First-principles data

DFT-PBEsol gives HgNaS4Sb (I-4) an elastic constant C13 of 14.32 GPa, an elastic constant C33 of 18.12 GPa, an elastic constant C44 of 4.95 GPa, a Poisson's ratio ν_H in the Hill approximation of 0.394, a longitudinal acoustic velocity (polycrystalline average) of 2.313 km s⁻¹ and a v_t (polycrystal) of 0.966 km s⁻¹.
DFT-PBEsol gives AuCuHf2 (P4/mmm) an elastic constant C13 of 145.2 GPa, an elastic constant C33 of 170.3 GPa, an elastic constant C44 of 41.35 GPa, a Drude plasma energy ħω_p averaged over directions of 4.191 eV, a Drude ħω_p (ab-plane component) of 4.147 eV and an intraband plasma energy for polarisation parallel to the c axis of 4.278 eV.
vdW-DF2 predicts that O6SeSnSr (P312) has an elastic constant C13 of 44.92 GPa, an elastic constant C33 of 101.4 GPa, an elastic constant C44 of 39.19 GPa, a Poisson's ratio ν_H in the Hill approximation of 0.285, a longitudinal acoustic velocity (polycrystalline average) of 5.540 km s⁻¹ and a v_t (polycrystal) of 3.036 km s⁻¹.
DFT-PBEsol gives Al4AsP2Sb (I-42m) an elastic constant C13 of 55.22 GPa, an elastic constant C33 of 107.4 GPa, an elastic constant C44 of 50.01 GPa, a Poisson's ratio ν_H in the Hill approximation of 0.274, an empirically estimated Vickers hardness of 5.882 GPa and a longitudinal acoustic velocity (polycrystalline average) of 6.145 km s⁻¹.
DFT-PBEsol gives Rb2AuH (R-3m) an elastic constant C13 of 8.58 GPa, an elastic constant C33 of 21.27 GPa, an elastic constant C44 of 9.43 GPa, a Poisson's ratio ν_H in the Hill approximation of 0.280, a longitudinal acoustic velocity (polycrystalline average) of 1.979 km s⁻¹ and a v_t (polycrystal) of 1.095 km s⁻¹.
DFT-PBEsol predicts that AsBr4Fr2I (I4mm) has an elastic constant C13 of 8.33 GPa, an elastic constant C33 of 15.03 GPa, an elastic constant C44 of 7.38 GPa, a Poisson's ratio ν_H in the Hill approximation of 0.270, a longitudinal acoustic velocity (polycrystalline average) of 1.901 km s⁻¹ and a v_t (polycrystal) of 1.067 km s⁻¹.
rVV10 predicts that Br6Li2Mo (R-3) has an elastic constant C13 of 10.02 GPa, an elastic constant C33 of 32.64 GPa, an elastic constant C44 of 7.30 GPa, a largest single-site spin moment (m_max) of 1.673 μ_B and a Poisson's ratio ν_H in the Hill approximation of 0.280.
hybrid DFT (HSE06) predicts that SrAuSb (P-6m2) has an elastic constant C13 of 17.83 GPa, an elastic constant C33 of 73.30 GPa, an elastic constant C44 of 17.94 GPa, a Poisson's ratio ν_H in the Hill approximation of 0.281, a longitudinal acoustic velocity (polycrystalline average) of 3.361 km s⁻¹ and a v_t (polycrystal) of 1.856 km s⁻¹.
DFT-PBEsol gives CdMg3S6Zn2 (P3m1) an elastic constant C13 of 44.54 GPa, an elastic constant C33 of 107.3 GPa, an elastic constant C44 of 17.90 GPa, a Poisson's ratio ν_H in the Hill approximation of 0.350, a longitudinal acoustic velocity (polycrystalline average) of 5.323 km s⁻¹ and a v_t (polycrystal) of 2.557 km s⁻¹.
DFT-PBEsol predicts that Ga2LiNaTe4 (I-4) has an elastic constant C13 of 23.56 GPa, an elastic constant C33 of 26.08 GPa, an elastic constant C44 of 12.82 GPa, a Poisson's ratio ν_H in the Hill approximation of 0.364, a longitudinal acoustic velocity (polycrystalline average) of 2.872 km s⁻¹ and a v_t (polycrystal) of 1.328 km s⁻¹.
DFT-PBEsol gives BTeZr2 (R-3m) an elastic constant C13 of 79.62 GPa, an elastic constant C33 of 225.6 GPa, an elastic constant C44 of 93.75 GPa, a Drude plasma energy ħω_p averaged over directions of 4.028 eV, a Drude ħω_p (ab-plane component) of 4.799 eV and an intraband plasma energy for polarisation parallel to the c axis of 1.614 eV.
hybrid DFT (HSE06) gives CoFe2Ge (P4/mmm) an elastic constant C13 of 99.91 GPa, an elastic constant C33 of 218.2 GPa, an elastic constant C44 of 86.60 GPa, a largest single-site spin moment (m_max) of 3.215 μ_B and a Poisson's ratio ν_H in the Hill approximation of 0.269.
DFT (LDA) predicts that I6InPbSc (P312) has an elastic constant C13 of 14.33 GPa, an elastic constant C33 of 23.23 GPa, an elastic constant C44 of 7.91 GPa, a Poisson's ratio ν_H in the Hill approximation of 0.374, a longitudinal acoustic velocity (polycrystalline average) of 2.288 km s⁻¹ and a v_t (polycrystal) of 1.026 km s⁻¹.
hybrid DFT (HSE06) gives SeTe3Zn4 (P3m1) an elastic constant C13 of 27.19 GPa, an elastic constant C33 of 100.5 GPa, an elastic constant C44 of 20.63 GPa, a Poisson's ratio ν_H in the Hill approximation of 0.289, a longitudinal acoustic velocity (polycrystalline average) of 3.894 km s⁻¹ and a v_t (polycrystal) of 2.119 km s⁻¹.
hybrid DFT (HSE06) gives Cu2GaMg (P4/mmm) an elastic constant C13 of 77.34 GPa, an elastic constant C33 of 90.95 GPa, an elastic constant C44 of 63.75 GPa, a Poisson's ratio ν_H in the Hill approximation of 0.304, a longitudinal acoustic velocity (polycrystalline average) of 4.630 km s⁻¹ and a v_t (polycrystal) of 2.456 km s⁻¹.
DFT-PBEsol predicts that Ir2TiY (P4/mmm) has an elastic constant C13 of 135.5 GPa, an elastic constant C33 of 317.1 GPa, an elastic constant C44 of 64.41 GPa, a Drude plasma energy ħω_p averaged over directions of 4.606 eV, a Drude ħω_p (ab-plane component) of 4.385 eV and an intraband plasma energy for polarisation parallel to the c axis of 5.018 eV.
DFT-PBEsol predicts that BiO6SbSr2 (R-3) has an elastic constant C13 of 75.66 GPa, an elastic constant C33 of 176.5 GPa, an elastic constant C44 of 32.31 GPa, a Poisson's ratio ν_H in the Hill approximation of 0.350, a longitudinal acoustic velocity (polycrystalline average) of 5.148 km s⁻¹ and a v_t (polycrystal) of 2.474 km s⁻¹.
hybrid DFT (HSE06) predicts that RuSrZn (P-6m2) has an elastic constant C13 of 39.43 GPa, an elastic constant C33 of 56.65 GPa, an elastic constant C44 of 31.79 GPa, a Poisson's ratio ν_H in the Hill approximation of 0.303, a longitudinal acoustic velocity (polycrystalline average) of 3.900 km s⁻¹ and a v_t (polycrystal) of 2.073 km s⁻¹.
DFT-PBEsol gives CaCoSn (P4/nmm) an elastic constant C13 of 37.18 GPa, an elastic constant C33 of 90.45 GPa, an elastic constant C44 of 20.54 GPa, a largest single-site spin moment (m_max) of 0.571 μ_B, a Poisson's ratio ν_H in the Hill approximation of 0.279 and a longitudinal acoustic velocity (polycrystalline average) of 4.146 km s⁻¹.
DFT-PBEsol predicts that HgSbAs (P3m1) has an elastic constant C13 of 31.58 GPa, an elastic constant C33 of 49.11 GPa, an elastic constant C44 of 17.91 GPa, a Poisson's ratio ν_H in the Hill approximation of 0.315, a longitudinal acoustic velocity (polycrystalline average) of 2.698 km s⁻¹ and a v_t (polycrystal) of 1.403 km s⁻¹.
DFT-PBEsol gives Cd2InN (R-3m) an elastic constant C13 of 48.63 GPa, an elastic constant C33 of 98.16 GPa, an elastic constant C44 of 26.91 GPa, a Drude plasma energy ħω_p averaged over directions of 5.110 eV, a Drude ħω_p (ab-plane component) of 5.588 eV and a directionally averaged resistivity–mean free path product of 14.76 10⁻¹⁶ Ω m².
vdW-DF3-opt2 predicts that BiFTe (P3m1) has an elastic constant C13 of 25.46 GPa, an elastic constant C33 of 24.20 GPa, an elastic constant C44 of 13.31 GPa and a Poisson's ratio ν_H in the Hill approximation of 0.300.
DFT-PBEsol predicts that Mg2Cd2S3Se (P3m1) has an elastic constant C13 of 41.01 GPa, an elastic constant C33 of 84.33 GPa, an elastic constant C44 of 14.51 GPa, a Poisson's ratio ν_H in the Hill approximation of 0.366, a longitudinal acoustic velocity (polycrystalline average) of 4.528 km s⁻¹ and a v_t (polycrystal) of 2.081 km s⁻¹.
DFT-PBEsol gives STe4Zn5 (I-4m2) an elastic constant C13 of 43.37 GPa, an elastic constant C33 of 74.16 GPa, an elastic constant C44 of 33.45 GPa, a Poisson's ratio ν_H in the Hill approximation of 0.299, a longitudinal acoustic velocity (polycrystalline average) of 3.985 km s⁻¹ and a v_t (polycrystal) of 2.134 km s⁻¹.